Simulation summary

At the hybrid DFT (HSE06) level, N_C (next to 3 Si) in rhombohedral SnSi₆C₇ [#146] (with 14.3% nitrogen) shows a computed widest gap near the Fermi level of 2.328 eV and a computed gap between filled and empty levels of 0.000 eV.